1. HfO2-Al2O3-La2O3-ZrO2 glass (molar ratio 57.9:16.4:9.4:16.4): r²SCAN+rVV10 (remark: a learned potential made the glass; this method failed its lab check; its conductivities tend to be low) thermal conductivity at 300 K from Allen-Feldman theory 0.815 W/(m·K), thermal diffusivity at 300 K 0.333 mm²/s
2. In2O3-SnO2-SiO2 glass (molar ratio 32.5:49:18.5): r²SCAN+rVV10 (remark: a learned potential made the glass; this method failed its lab check; its conductivities tend to be low) thermal conductivity at 300 K from Allen-Feldman theory 0.708 W/(m·K), thermal diffusivity at 300 K 0.298 mm²/s
3. Se45As36Ga19 glass: r²SCAN+rVV10 (remark: a learned potential made the glass; this method failed its lab check; its conductivities tend to be low) thermal conductivity at 300 K from Allen-Feldman theory 0.178 W/(m·K), thermal diffusivity at 300 K 0.122 mm²/s
4. Te88Se7Ge5 glass: r²SCAN+rVV10 (remark: a learned potential made the glass; this method failed its lab check; its conductivities tend to be low) thermal conductivity at 300 K from Allen-Feldman theory 0.146 W/(m·K), thermal diffusivity at 300 K 0.129 mm²/s
5. amorphous Nb72Ge14Zr14 oxide: r²SCAN+rVV10 (remark: a learned potential made the glass; this method failed its lab check; its conductivities tend to be low) thermal conductivity at 300 K from Allen-Feldman theory 0.762 W/(m·K), thermal diffusivity at 300 K 0.361 mm²/s
6. Se55S28Ge17 glass: r²SCAN+rVV10 (remark: a learned potential made the glass; this method failed its lab check; its conductivities tend to be low) thermal conductivity at 300 K from Allen-Feldman theory 0.127 W/(m·K), thermal diffusivity at 300 K 0.0996 mm²/s
7. amorphous Ge16As11Se73: r²SCAN+rVV10 (remark: a learned potential made the glass; this method failed its lab check; its conductivities tend to be low) thermal conductivity at 300 K from Allen-Feldman theory 0.138 W/(m·K), thermal diffusivity at 300 K 0.106 mm²/s
8. Si0.73Al0.27O0.87N0.66 glass: r²SCAN+rVV10 (remark: a learned potential made the glass; this method failed its lab check; its conductivities tend to be low) thermal conductivity at 300 K from Allen-Feldman theory 1.22 W/(m·K), thermal diffusivity at 300 K 0.585 mm²/s
9. SnO2-GeO2-In2O3-ZnO glass (molar ratio 52.2:21.7:8.7:17.4): r²SCAN+rVV10 (remark: a learned potential made the glass; this method failed its lab check; its conductivities tend to be low) thermal conductivity at 300 K from Allen-Feldman theory 0.773 W/(m·K), thermal diffusivity at 300 K 0.311 mm²/s
10. Ta2O5-Ga2O3-TiO2 glass (molar ratio 42.6:21.3:36.1): r²SCAN+rVV10 (remark: a learned potential made the glass; this method failed its lab check; its conductivities tend to be low) thermal conductivity at 300 K from Allen-Feldman theory 0.754 W/(m·K), thermal diffusivity at 300 K 0.323 mm²/s
11. Te80Si12Ge8 glass: r²SCAN+rVV10 (remark: a learned potential made the glass; this method failed its lab check; its conductivities tend to be low) thermal conductivity at 300 K from Allen-Feldman theory 0.118 W/(m·K), thermal diffusivity at 300 K 0.107 mm²/s
12. B53N26Si21 glass (density 2.115 g/cm³): r²SCAN+rVV10 (remark: a learned potential made the glass; this method failed its lab check; its conductivities tend to be low) thermal conductivity at 300 K from Allen-Feldman theory 0.958 W/(m·K), thermal diffusivity at 300 K 0.507 mm²/s
13. Ta2O5-doped HfO2 glass (5.8 mol% Ta2O5): r²SCAN+rVV10 (remark: a learned potential made the glass; this method failed its lab check; its conductivities tend to be low) thermal conductivity at 300 K from Allen-Feldman theory 0.847 W/(m·K), thermal diffusivity at 300 K 0.333 mm²/s
14. C0.5H0.5 glass (density 2.273 g/cm³): r²SCAN+rVV10 (remark: a learned potential made the glass; the glass is under strong stress; this method failed its lab check; its conductivities tend to be low) thermal conductivity at 300 K from Allen-Feldman theory 1.38 W/(m·K), thermal diffusivity at 300 K 0.686 mm²/s
15. Se56Ge44 glass: r²SCAN+rVV10 (remark: a learned potential made the glass; this method failed its lab check; its conductivities tend to be low) thermal conductivity at 300 K from Allen-Feldman theory 0.184 W/(m·K), thermal diffusivity at 300 K 0.128 mm²/s
16. Ga2O3-ZnO glass (38.7 mol% ZnO, balance Ga2O3): r²SCAN+rVV10 (remark: a learned potential made the glass; this method failed its lab check; its conductivities tend to be low) thermal conductivity at 300 K from Allen-Feldman theory 0.823 W/(m·K), thermal diffusivity at 300 K 0.322 mm²/s
17. Te49S38Sb13 glass: r²SCAN+rVV10 (remark: a learned potential made the glass; this method failed its lab check; its conductivities tend to be low) thermal conductivity at 300 K from Allen-Feldman theory 0.147 W/(m·K), thermal diffusivity at 300 K 0.118 mm²/s
18. Ta2O5-TeO2 glass (molar ratio 34.2:65.8): r²SCAN+rVV10 (remark: a learned potential made the glass; this method failed its lab check; its conductivities tend to be low) thermal conductivity at 300 K from Allen-Feldman theory 0.570 W/(m·K), thermal diffusivity at 300 K 0.271 mm²/s
19. Zn0.57In0.29Ga0.14O1.215 glass: r²SCAN+rVV10 (remark: a learned potential made the glass; this method failed its lab check; its conductivities tend to be low) thermal conductivity at 300 K from Allen-Feldman theory 0.779 W/(m·K), thermal diffusivity at 300 K 0.294 mm²/s
20. Sn0.73In0.27O1.865 glass: r²SCAN+rVV10 (remark: a learned potential made the glass; this method failed its lab check; its conductivities tend to be low) thermal conductivity at 300 K from Allen-Feldman theory 0.831 W/(m·K), thermal diffusivity at 300 K 0.334 mm²/s
21. amorphous Hf62Mg17Zr15Si6 oxynitride with 11% N: r²SCAN+rVV10 (remark: a learned potential made the glass; this method failed its lab check; its conductivities tend to be low) thermal conductivity at 300 K from Allen-Feldman theory 0.797 W/(m·K), thermal diffusivity at 300 K 0.322 mm²/s
22. Sb50Se39As11 glass: r²SCAN+rVV10 (remark: a learned potential made the glass; this method failed its lab check; its conductivities tend to be low) thermal conductivity at 300 K from Allen-Feldman theory 0.171 W/(m·K), thermal diffusivity at 300 K 0.128 mm²/s
23. amorphous Ge11Se81S8: r²SCAN+rVV10 (remark: a learned potential made the glass; this method failed its lab check; its conductivities tend to be low) thermal conductivity at 300 K from Allen-Feldman theory 0.125 W/(m·K), thermal diffusivity at 300 K 0.0992 mm²/s
24. amorphous Ge45Se39Te16: r²SCAN+rVV10 (remark: a learned potential made the glass; this method failed its lab check; its conductivities tend to be low) thermal conductivity at 300 K from Allen-Feldman theory 0.173 W/(m·K), thermal diffusivity at 300 K 0.125 mm²/s
25. HfO2-Nb2O5-Y2O3 glass (molar ratio 74.2:18.2:7.5): r²SCAN+rVV10 (remark: a learned potential made the glass; this method failed its lab check; its conductivities tend to be low) thermal conductivity at 300 K from Allen-Feldman theory 0.823 W/(m·K), thermal diffusivity at 300 K 0.339 mm²/s
26. Te50As31Se19 glass: r²SCAN+rVV10 (remark: a learned potential made the glass; this method failed its lab check; its conductivities tend to be low) thermal conductivity at 300 K from Allen-Feldman theory 0.133 W/(m·K), thermal diffusivity at 300 K 0.108 mm²/s
27. K2O-doped SiO2 glass (13 mol% K2O): r²SCAN+rVV10 (remark: a learned potential made the glass; this method failed its lab check; its conductivities tend to be low) thermal conductivity at 300 K from Allen-Feldman theory 0.712 W/(m·K), thermal diffusivity at 300 K 0.434 mm²/s
28. SiO2-Li2O-B2O3 glass (molar ratio 75.8:15.5:8.7): r²SCAN+rVV10 (remark: a learned potential made the glass; this method failed its lab check; its conductivities tend to be low) thermal conductivity at 300 K from Allen-Feldman theory 0.911 W/(m·K), thermal diffusivity at 300 K 0.472 mm²/s
29. Nb2O5-doped TiO2 glass (6.4 mol% Nb2O5): r²SCAN+rVV10 (remark: a learned potential made the glass; this method failed its lab check; its conductivities tend to be low) thermal conductivity at 300 K from Allen-Feldman theory 1.14 W/(m·K), thermal diffusivity at 300 K 0.441 mm²/s
30. amorphous Sb25Ge10Se55S10: r²SCAN+rVV10 (remark: a learned potential made the glass; this method failed its lab check; its conductivities tend to be low) thermal conductivity at 300 K from Allen-Feldman theory 0.153 W/(m·K), thermal diffusivity at 300 K 0.116 mm²/s
31. In2O3-Ga2O3-SnO2-HfO2 glass (molar ratio 44.5:23.5:20.2:11.8): r²SCAN+rVV10 (remark: a learned potential made the glass; this method failed its lab check; its conductivities tend to be low) thermal conductivity at 300 K from Allen-Feldman theory 0.791 W/(m·K), thermal diffusivity at 300 K 0.315 mm²/s
32. amorphous Zn44In30Ga26 oxide: r²SCAN+rVV10 (remark: a learned potential made the glass; this method failed its lab check; its conductivities tend to be low) thermal conductivity at 300 K from Allen-Feldman theory 0.787 W/(m·K), thermal diffusivity at 300 K 0.298 mm²/s